Simulation summary

A 2D sheet of cadmium(II) iodide (space group #164) (3 layers) was studied in HSE06+D3, where its EA equals 3.65 eV.
A 2D sheet of magnesium molybdate (space group #15) (1 layer) was studied in HISS, where its EA equals 4.30 eV.
The (11$\bar{2}$0) surface plane of Y$_{2}$PtTe (space group #166) (4.1 Å film) was studied in r2SCAN meta-GGA, where its EA equals 3.44 eV.
Within r2SCAN meta-GGA, the (11-20) surface of Zn4SSe2Te (space group R3m) (8.0 Å film) is found to have an EA of 3.46 eV.